Computed values

PBE0-D3(BJ)/SMD//B3LYP-D4 predicts that the aqueous process that converts H2O2 + In(OH)2(OGa(OH)2(H2O))(H2O) to In(OH)2(OOH)(H2O) + Ga(OH)3(H2O) (1 molar in pure water, molecules treated as undissociated, explicit solvent omitted) (remark: checked against only a few measurements) has a Gibbs free energy change for the reaction at 25 °C of 49.6 kJ/mol.
r²SCAN-D4/SMD//B3LYP-D4 predicts that the reaction HF + GeHF(GeH3)2 → GeF2(GeH3)2 + H2 in aqueous solution (1 molar in pure water, molecules treated as undissociated, explicit solvent omitted) (remark: checked against only a few measurements; the continuum hydrates HF too weakly) has a Gibbs free energy change for the reaction at 25 °C of -53.8 kJ/mol.
r²SCAN-D4/SMD//B3LYP-D4 predicts that the aqueous reaction NH3 + Ga(OH)2(NHGa(OH)2(H2O))(H2O) → Ga(OH)2(NH2)(H2O) + Ga(OH)2(NH2)(H2O) (1 molar in pure water, molecules treated as undissociated, explicit solvent omitted) (remark: checked against only a few measurements) has a Gibbs free energy change for the reaction at 25 °C of -49.0 kJ/mol.
ωB97M-V/C-PCM//B3LYP-D4 gives the aqueous reaction H2O2 + Ge(OH)(GeH3)(SiH3)2 → H2O + Ge(OH)(SiH3)2(OGeH3) (undissociated molecules at 1 mol/L in pure water, no explicit solvent) (remark: checked against only a few measurements) a Gibbs free energy change for the reaction at 25 °C of -357.8 kJ/mol.
PBE0-D3(BJ)/SMD//B3LYP-D4 predicts that the reaction HF + Si(OH)2(OSiH3)2 → H2O + SiF(OH)(OSiH3)2 in aqueous solution (1 molar in pure water, molecules treated as undissociated, explicit solvent omitted) (remark: checked against only a few measurements; the continuum hydrates HF too weakly) has a Gibbs free energy change for the reaction at 25 °C of -29.8 kJ/mol.
r²SCAN-D4/SMD//B3LYP-D4 predicts that the reaction HF + SiF(GeH3)3 → SiF2(GeH3)2 + GeH4 in aqueous solution (1 molar in pure water, molecules treated as undissociated, explicit solvent omitted) (remark: checked against only a few measurements; the continuum hydrates HF too weakly) has a Gibbs free energy change for the reaction at 25 °C of -114.2 kJ/mol.
LC-ωPBE-D3(BJ)/SMD//B3LYP-D4 gives the reaction H2O + SiCl(OSiH3)3 → HCl + Si(OH)(OSiH3)3 in aqueous solution (1 molar in pure water, molecules treated as undissociated, explicit solvent omitted) (remark: checked against only a few measurements) a Gibbs free energy change for the reaction at 25 °C of -7.4 kJ/mol.
ωB97M-V/C-PCM//B3LYP-D4 predicts that the aqueous reaction HOCl + Si(OH)(SiH3)3 → HCl + Si(OH)(SiH3)2(OSiH3) (undissociated molecules at 1 mol/L in pure water, no explicit solvent) (remark: checked against only a few measurements) has a Gibbs free energy change for the reaction at 25 °C of -437.5 kJ/mol.
ωB97M-V/C-PCM//B3LYP-D4 gives the formation of Mo(O)2Br(OH) and Mo(O)2(OH)2 from HBr and Mo(O)2(OH)(OMo(O)2(OH)) in an aqueous medium (1 molar in pure water, molecules treated as undissociated, explicit solvent omitted) (remark: checked against only a few measurements) a Gibbs free energy change for the reaction at 25 °C of -19.6 kJ/mol.
ωB97M-V/SMD//B3LYP-D4 predicts that the formation of Ga(OH)3(H2O) and Sn(OH)4 from H2O and Sn(OH)3(OGa(OH)2(H2O)) in an aqueous medium (1 molar in pure water, molecules treated as undissociated, explicit solvent omitted) (remark: checked against only a few measurements) has a Gibbs free energy change for the reaction at 25 °C of -2.6 kJ/mol and an electronic energy of reaction of 31.8 kJ/mol.
LC-ωPBE-D3(BJ)/SMD//B3LYP-D4 predicts that the reaction Si(CH3)3(OSiH3) + H2O → Si(OH)(CH3)3 + SiH3(OH) in aqueous solution (1 molar in pure water, molecules treated as undissociated, explicit solvent omitted) (remark: checked against only a few measurements) has a Gibbs free energy change for the reaction at 25 °C of 10.3 kJ/mol.
PBE0-D3(BJ)/SMD//B3LYP-D4 predicts that the aqueous reaction HOOCCOOH + Zn(OH)(OZn(OH)(H2O)2)(H2O)2 → Zn(OH)(OC(O)(C(O)(OH)))(H2O)2 + Zn(OH)2(H2O)2 (1 molar in pure water, molecules treated as undissociated, explicit solvent omitted) (remark: checked against only a few measurements) has a Gibbs free energy change for the reaction at 25 °C of -17.3 kJ/mol.
ωB97M-V/SMD//B3LYP-D4 gives the reaction H2O2 + In(OH)2(AsH2)(H2O) → H2O + In(OH)2(OAsH2)(H2O) in aqueous solution (1 molar in pure water, molecules treated as undissociated, explicit solvent omitted) (remark: checked against only a few measurements) a Gibbs free energy change for the reaction at 25 °C of -264.9 kJ/mol and an electronic energy of reaction of -275.0 kJ/mol.
LC-ωPBE-D3(BJ)/SMD//B3LYP-D4 gives the aqueous reaction H2O + SiH3Cl → HCl + SiH3(OH) (undissociated molecules at 1 mol/L in pure water, no explicit solvent) (remark: checked against only a few measurements) a Gibbs free energy change for the reaction at 25 °C of 7.2 kJ/mol.
PBE0-D3(BJ)/SMD//B3LYP-D4 predicts that the solution-phase reaction H3PO4 + B(OH)2(OB(OH)2) = P(O)(OH)2(OB(OH)2) + B(OH)3 (forward direction, solvent: water) (1 molar in pure water, molecules treated as undissociated, explicit solvent omitted) (remark: checked against only a few measurements) has a Gibbs free energy change for the reaction at 25 °C of -1.0 kJ/mol.
PBE0-D3(BJ)/SMD//B3LYP-D4 predicts that the reaction SiCl4 + H2O → HCl + SiCl3(OH) in aqueous solution (1 molar in pure water, molecules treated as undissociated, explicit solvent omitted) (remark: checked against only a few measurements) has a Gibbs free energy change for the reaction at 25 °C of -20.6 kJ/mol.